First-principles data

AgAsO6Se (space group P312), holes by r2SCAN + spin-orbit coupling (remark: The undoped crystal's own electrons and holes change the coefficient by 10 μV/K or more up to 10¹⁸ per cm³ at 600 K and up to 10¹⁹ at 900 K, and the second set's often at heavier doping and lower temperature too. Those values, of which some even have their sign reversed, hang on the gap, and on giving electrons and holes the same relaxation time. r2SCAN usually makes a gap too narrow. HSE06 gives these bands a gap of 1.97 eV) -> Seebeck coefficient at room temperature and a carrier concentration of 1e+18 cm⁻³ 747 μV/K, Seebeck coefficient at room temperature and a carrier concentration of 1e+19 cm⁻³ 549 μV/K, Seebeck coefficient at room temperature and a carrier concentration of 1e+20 cm⁻³ 352 μV/K, Seebeck coefficient at room temperature and a carrier concentration of 1e+21 cm⁻³ 166 μV/K
Ag3P6Si3Sn2 (space group I-43m), CB electrons by HSE06 + spin-orbit coupling -> Seebeck coefficient at 900 K and a carrier concentration of 1e+18 cm⁻³ -19 μV/K, Seebeck coefficient at 900 K and a carrier concentration of 1e+19 cm⁻³ -111 μV/K, Seebeck coefficient at 900 K and a carrier concentration of 1e+20 cm⁻³ -255 μV/K, Seebeck coefficient at 900 K and a carrier concentration of 1e+21 cm⁻³ -118 μV/K